Task: estimate the rev-vdW-DF2 result for the band of the Si-O stretch of OH bonded to Si (the higher in wavenumber of 2 such; 3 modes per cell) at the reacting site after the step O-SiMe3* + Sn(NMe2)4 → O-Sn(NMe2)3* + SiMe3(NMe2) (earlier: SiMe3(NMe2) binds at O-H and loses NMe2 as HNMe2) on α-cristobalite SiO₂(101) with a single-silanol density of 4.9 nm⁻² (cell area 1.6 nm²) (remark: such values missed their lab check in r2SCAN+rVV10; the product may have lower forms).
Answer: intensity-weighted band center in the harmonic approximation 941 cm^-1

Q: What does DFT-PBEsol give for the band of the antisymmetric Mo-O stretch of O bonded to Mo (one mode per cell) at the reacting site after the step O-H* + O-MoO2Cl* → (O)2MoO2* + HCl (earlier: MoO2Cl2 binds at O-H and loses Cl as HCl) on OH/H-terminated Si(100)-(2×1) (one of each per dimer, all OH on the same side of the dimer row) (cell area 1.2 nm²) (remark: the product may have lower forms)?
A: The harmonic frequency ω is 947 cm^-1.